hybrid DFT (HSE06) predicts that a Si dangling bond (backed by three Si, a centre of the Pb family) near the interface of SiO2/Si(001) (model 2) (1.1 Å into the Si from interface 1, total charge 0, reaction: Si-H → bare Si + H in a nearby bond) (remark: one path at one site in one model; this method missed its lab check) has a barrier for the forward reaction of 2.67 eV, an E_a,rev of 0.69 eV and a reaction energy of 1.98 eV.

HISS gives a near-interface Si dangling bond with one Ge and two Si back-bonds at SiO2-covered Si0.5Ge0.5(001) strained to Si (0.8 Å into the Si0.5Ge0.5 from interface 2, total charge 0, reaction: Si-H + H2O → Si-OH + H2) (remark: one path at one site in one model; not checked against measurements) a barrier for the forward reaction of 1.44 eV, an E_a,rev of 1.54 eV and a reaction energy of -0.10 eV.

DFT (r2SCAN) predicts that a near-interface Ge dangling bond backed by three Ge, GeO2 on Ge(001) (0.9 Å into the Ge from interface 1, total charge 0, reaction: Ge-H + HCl → Ge-Cl + H2) (remark: one path at one site in one model; not checked against measurements) has a barrier for the forward reaction of 1.67 eV, an E_a,rev of 1.07 eV and a reaction energy of 0.60 eV.

HISS gives a normal In–O bond near the Al2O3/In0.5Ga0.5As interface on the cation-terminated (001) face (0.5 Å into the amorphous Al2O3 from interface 1, the upper cation-terminated (001) face of In0.5Ga0.5As against Al2O3, total charge 0, reaction: among the atoms of In-O + H2, a step that breaks As-In, As-In, Ga-O, In-O and H-H and forms In-O, In-O, Ga-H and O-H) (remark: one path at one site in one model; a more direct path may be much lower; not checked against measurements) a barrier for the forward reaction of 0.67 eV.